crystal  space group  method  CIE L*  a*  CIE 1976 b* coordinate  C* value in CIELAB color space
ZnMnN (zinc manganese nitride)  R3m  r2SCAN meta-GGA  72  1  -1  1